{"compound": "Co-Ag-Cu compound CoAg₂Cu₃", "space_group": "P3̄m1", "system": "(112̄0)-oriented surface, 8.0 Å film", "method": "HSE12s", "remark": "doubtful: the cells may be in different spin or electronic states, so their differences needn't come from the stated change", "net magnetic moment [μB/atom]": 0.37}
{"compound": "FeIrGa", "space_group": "P-62m", "system": "(10-10) surface, 10.3 Å film", "method": "optPBE-vdW", "net magnetic moment [μB/atom]": 0.98}
{"compound": "V-Mn-Fe compound V₅MnFe₄", "space_group": "P4/mmm", "system": "(101)-oriented surface, 11.1 Å film", "method": "DFT (r2SCAN)", "remark": "doubtful: this method may have relaxed the cell to another structure than the given one", "net magnetic moment [μB/atom]": 0.58}
{"compound": "lanthanum chromium phosphide LaCr₂P₂", "space_group": "I4/mmm", "method": "rev-vdW-DF2", "net magnetic moment [μB/atom]": 0.29}